Crystal; System; Functional; Remark; In 3d XPS binding energy shift vs. the mean over In atoms in the defect-free film [eV]
amorphous InGaZnO4 of low density (5.53 g/cm³); "In atom (neighbours O at 2.03, 2.11, 2.12, 2.28 and 2.32 Å; nearest metal Ga at 2.98 Å; 2.58 Å from the defect) at an O vacancy (charge +2; the missing O was bonded to 2 In and 2 Zn; nearest metals In at 2.0 Å, Zn at 2.5 Å, In at 2.6 Å, Zn at 3.1 Å and Zn at 3.3 Å)"; r2SCAN ΔSCF; "not checked against measurements; a learned potential made the glass; includes a lasting rearrangement of the glass; without the cell's charged background, about 0.2 eV higher per unit of positive charge"; 0.58